Crystal; Space group; Case; Functional; Remark; Result
the gas-phase reaction WCl5 + HOSiH2OSiH2OH → W(OSiH2OSiH2OH)Cl4 + HCl; -; "second reactant: a molecular model of a pair of neighbouring silanols; surface modeled: silica"; PBE0-D3(BJ)//ωB97X-D3(BJ); "not checked against measurements; a proton relay through the neighboring OH wasn't searched, and can be far lower; strong spin-orbit coupling is left out"; enthalpy of the doublet transition state relative to the separated reactants at 298 K -23.7 kJ/mol
AlN; P63mc, #186; ordered substitutional alloy with Ga occupying 1/2 of the Al sites, B4 (wurtzite) lattice, electrically neutral P3m1 cell of AlGaN2, layered ordering with all-Ga (0001) planes, [-12-10] shear deformation on (10-10), all other stresses held at zero; HSE06 on r²SCAN geometries; on a coarse k-mesh that may miss the band edges; energy gap Eg at the strain where the r2SCAN stress is largest (top of the filled states to bottom of the empty states, vanishing if the solute adds free electrons or holes) 3.35 eV
2×1-reconstructed Si(001), otherwise H-terminated; -; reaction Br* + H* → HBr(g) (recombinative desorption) at neighbouring atoms of two dimers in one row (Si-Br and Si-H), periodic surface cell, 2.36 nm²; rev-vdW-DF2//r²SCAN+rVV10; r2SCAN+rVV10 missed its lab check on barriers; "energy barrier 2.71 eV; energy barrier of the reverse surface reaction, from adsorbed products -0.06 eV; overall barrier height, largest energy difference between any state and a later, higher one, counting desorption 3.17 eV"
diffusion of the interstitial H along the (112)[1-10] symmetric tilt grain boundary in C11b WSi2; -; -; RPBE; not checked against measurements; "energy barrier to migration along [1-10] 0.72 eV; energy barrier to migration along [11-1] 1.17 eV; migration barrier along the easiest direction, referenced to bulk 0.41 eV; migration barrier in the easiest direction minus the bulk's, plus the segregation energy -0.63 eV"
gaseous CF2Cl; -; name: chlorodifluoromethyl radical; ωB97M-V without VV10//ωB97X-D3(BJ); -; electric dipole moment 0.46 D
InGaZnO4; P2/m, #10; gold on the gallium site (Au_Ga), Ga and Zn ordered in rows, charge +1, spin 1/2, about Cs symmetry, nucleus: Zn with 4 O at 1.95 to 2.00 Å, 2.0 Å from the atom with the most spin, mean of 2 alike; hybrid DFT (HSE06); the isotropic part lacks core polarization; "principal component of A(⁶⁷Zn) with the smallest absolute value -7.23 MHz; zinc-67 hyperfine interaction along the principal axis of intermediate coupling strength -12.1 MHz; ⁶⁷Zn principal hyperfine coupling constant (largest in magnitude) -13.9 MHz"
Al2O3 (amorphous, 7.2 surface F per nm²); -; tricarbonyl(trimethylenemethane)ruthenium adsorbed, simulation cell cross-section 1.11 nm²; r²SCAN+rVV10; "one patch of a glass that a learned potential made; the slab has a lower form"; "change in the cell's dipole moment on adsorption (positive if its positive end points outward) 0.54 e Å; ΔE_ZPE of adsorption 0.04 eV; adsorption entropy from harmonic vibrational frequencies at 250 °C and 1 bar -188 J/(mol K)"
gaseous AlI3; -; -; PBE0-D3(BJ); -; "μ 0.00 D; HOMO level -7.75 eV; calculated H-L gap 5.80 eV; zero-point energy 7.8 kJ/mol; standard molar entropy at 298 K 366 J/(mol K)"
a free-standing (10-10) film of 6 cation layers cut from wurtzite (P63mc) ZnO; -; in-plane lattice relaxed, with areas as cut, bare; r²SCAN+rVV10; "not checked against measurements; the k-mesh can miss a band edge"; "E_vac − E_VBM averaged over both surfaces 5.95 eV; mean electron affinity of the two faces 4.79 eV; calculated VBM–CBM gap (counting any surface states) 1.16 eV"
Pt(CH2CHCH2)(CH2CHCH) adspecies on the Si-terminated (011) surface of PtSi (cell axes b < a < c); -; -; r²SCAN+rVV10//rev-vdW-DF2; the same calculation in rev-vdW-DF2 missed its lab check; formation energy with Pt(s), CH4(g) and H2(g) as reference states 4.26 eV
In-Zn-O in the amorphous phase (In:Zn at. ratio 5:1); -; "O atom (bonded to 3 In; 3.08 Å from the defect) at interstitial H (charge -1; as H on metal; nearest metals In at 1.9 Å, In at 2.3 Å, Zn at 2.6 Å, Zn at 2.9 Å and In at 3.2 Å)"; HSE06 on r²SCAN geometries; "such values missed their lab check; a learned potential made the glass; usually not the lowest form at this charge"; NQCC C_Q for ¹⁷O 4.94 MHz
ReO + H⁺ + 2e⁻ channel in the electron ionization of gas-phase Re(O)H; -; -; r²SCAN-D4//ωB97X-D3(BJ); "not checked against measurements; a ground state's spin is unsure; lacks the spin-orbit correction"; thermochemical threshold at 0 K 16.85 eV
gaseous BiH2(hmds); -; hmds: bis(trimethylsilyl)amido; PBE0-D3(BJ); -; "central-atom-to-ligand Bi-H distance 1.798 Å; central-atom-to-ligand Bi-N distance 2.150 Å; IAO atomic charge at the Bi center 0.63 e; Bader charge of the central Bi atom 1.11 e"
the reaction Co(CH2CHCH)(CO)3* → Co(CO)3* + CH2CHCH* on Al/Co-terminated CoAl(110); -; -; rev-vdW-DF2; "this method missed its lab check; the program warned about an electronic state"; reaction barrier measured from the adsorbed reactant 0.03 eV
gas-phase dissociative electron attachment e⁻ + La(iPrCp)2 → La(iPrCp)⁻ + iPrCp; -; -; B2GP-PLYP-D3(BJ)//ωB97X-D3(BJ); "not checked against measurements; spin-contaminated"; thermochemical threshold at 0 K 3.93 eV
a-InGaZnO (In:Ga:Zn = 2:1:1) with one O atom replaced by Cl; -; at an O position whose bonds measured 1.83 and 1.84 Å to Ga and 2.03 Å to Zn before the defect was introduced; hybrid DFT (HSE06); "a learned potential made the glass; not checked against measurements; one site in one model"; trap depth Ec − Et (+/−) -0.83 eV
pyridine adsorbed on hydroxylated anatase TiO2(001), with 4.7 terminal OH per nm²; -; molecularly adsorbed at 0.78 per nm²; RPA@PBEsol//r²SCAN+rVV10; "not checked against measurements; the real surface's reconstruction is left out"; adsorption energy, defined as E(adsorbate/surface) − E(surface) − E(free adsorbate) -0.95 eV
reaction HMe-amd* → Me-amd* + H* on Cu(111); -; HMe-amd: N,N'-dimethylacetamidine, Me-amd: N,N'-dimethylacetamidinate; harmonic transition-state theory on optB88-vdW//rev-vdW-DF2; the same calculation in rev-vdW-DF2 missed its lab check on barriers; "log10(kf/s⁻¹) at 200 °C 5.0; log10(kf/s⁻¹) at 300 °C 6.3; log10(kf/s⁻¹) at 400 °C 7.3; log10 kb (s⁻¹ per site, unit coverages) at 300 °C 6.1; log10 of the reactive sticking coefficient at 300 °C -2.0"
the aqueous oxidation of the Si-H bond of Si(OSiH3)(SiH3)2-H (a cluster model of silicon's native oxide) by HO2⁻; -; 3 further explicit waters, etchant at 1 mol/L, multistep oxidation; ωB97M-V/SMD//B3LYP-D4; "this method missed its lab check; probably too high, as this functional overestimates saddles with a long O-O bond"; free energy of the second transition state (formation of the H-O bond with cleavage of the Si-H and O-O bonds) with respect to the isolated reactants at 25 °C 54.7 kJ/mol
the reaction Zn(dmap)* → Zn* + dmap* on Ni(111); -; dmap: 1-dimethylamino-2-propoxide; harmonic transition-state theory on r²SCAN+rVV10//rev-vdW-DF2; the same calculation in rev-vdW-DF2 missed its lab check on barriers; "log10(kf/s⁻¹) at 200 °C 5.8; log10(kf/s⁻¹) at 300 °C 7.0; log10(kf/s⁻¹) at 400 °C 7.9; log10 kb (s⁻¹ per site, unit coverages) at 300 °C 6.8"
amorphous SiO2 with 4.1 OH per nm²; -; "reaction C2H5O* + H2O → EtOH + OH* at a full inhibitor layer of ethanol (bound by EtOH + OH* → C2H5O* + H2O; 3.4 per nm²), 1.45 nm² cell"; HSE06-D3(BJ)//r²SCAN+rVV10; "r2SCAN+rVV10 missed its lab check on layers' densities and losses; a lower path may exist; one patch of a glass that a learned potential made; the slab has a lower form"; "activation energy from the adsorbed state 1.61 eV; transition-state energy relative to the separated reactants 1.08 eV"
monoclinic HfO2(001) hydroxylated to 7.6 bridged OH groups/nm²; -; "surface O atom (bonded to H and 2 Hf; accepting an H bond from O, donating an H bond to O; 0.2 Å below the adsorbate-free surface's top heavy atom) beside reacted acetic acid (split into C2H3O2 (on Hf) and H (on O)), surface coverage 0.95 nm⁻²"; r²SCAN on r²SCAN+rVV10 geometries; other products may be lower; "O Bader charge (ground state) -1.34 e; QTAIM charge of O in the presence of the core hole, including the hole's charge -0.83 e"
Ru(0001), with a full layer of H in fcc hollows; -; "O atom (in HO2; bonded to H and O, and to Ru of the surface) of reacted O2 (turned into HO2 (with H from the slab, on Ru)), coverage 0.99 per nm²"; r²SCAN+rVV10; other products may be lower; "O–H bond length 0.97 Å; d(O–O) 1.49 Å; adsorbate–surface O–Ru bond length 2.34 Å; height along the surface normal, measured from the adsorbate-free slab's topmost heavy atom 2.2 Å"
the gas-phase oxidative addition Ru(CH2CHCHCH2)(CO)2 + SiH4 → RuH(CH2CHCHCH2)(SiH3)(CO)2; -; -; ωB97X-D3(BJ); the bond is only partly broken in the product; "Si···H separation in the product after cleavage of this bond 1.92 Å; Mayer bond order of the broken Si-H bond in the product 0.30; length of the newly formed Ru–Si bond in the product 2.41 Å; Mayer bond order between the newly bonded Ru and Si atoms in the product 0.73; length of the newly formed Ru–H bond in the product 1.64 Å; Mayer bond order between the newly bonded Ru and H atoms in the product 0.59"